## Mg4BiSbAs2O12 (Amm2)
mBEEF results
directionally averaged hole effective mass (harmonic mean): 3.508 m_e

## Ga$_{2}$ZnIr$_{2}$Mg (P$\bar{3}$m1, #164)
HSE06 hybrid DFT results
C$_{33}$: 236.7 GPa
C$_{44}$: 41.63 GPa
Poisson's ratio ν$_{H}$ in the Hill approximation: 0.381
longitudinal sound velocity v$_{l}$ (polycrystalline): 4.231 km s⁻¹
polycrystalline transverse sound velocity: 1.857 km s⁻¹
Debye temperature (elastic): 256.2 K

## SrRu2O6 (P-31m), -0.8% biaxial strain in the (10-10) plane
GGA-PBEsol results
volume: 13.3 Å³ per atom

## Zr$_{3}$S$_{2}$Se$_{4}$ (R3, #146), at a pressure of 0.5 GPa
DFT-LDA results
volume: 22.6 Å³ per atom

## AgLiTe (Pnma)
r2SCAN meta-GGA results
remark: doubtful
average high-frequency dielectric constant: 7.875
long-wavelength index of refraction (isotropic average): 2.806

## SnGa$_{2}$Ag$_{4}$Sr$_{2}$Si (C2, #5)
rev-vdW-DF2 results
remark: doubtful: it includes the strain energy of another functional's geometry
ΔE$_{f}$: -0.30 eV/atom

## NiIr$_{2}$Ba (R$\bar{3}$m, #166)
GGA-PBEsol results
lowest zone-center optical phonon frequency (negative if imaginary): 35.84 cm^-1

## HfSe (P63/mmc)
MACE-MPA-0 (machine-learned potential) results
remark: without LO-TO splitting
highest-frequency Γ mode without LO–TO splitting: 193 cm^-1

## InRh$_{2}$Fe (P4/mmm, #123), -4.5% uniaxial strain parallel to [100]
r²SCAN+rVV10 results
net magnetization: 1.14 μB per atom

## Rb2NaCaF6 (Fm-3m), at 3 GPa
GGA-PBEsol results
remark: without LO-TO splitting
highest-frequency Γ mode without LO–TO splitting: 439 cm^-1

## AgPtTi (P4/nmm, #129)
HSE06 hybrid DFT results
calculated energy band gap: 0.00 eV

## BiGaO3 (Pcca), -0.75% biaxial strain in the (010) plane
GGA-PBEsol results
lowest zone-center optical phonon frequency (negative if imaginary): 15.50 cm^-1
average high-frequency dielectric constant: 5.351
long-wavelength index of refraction (isotropic average): 2.313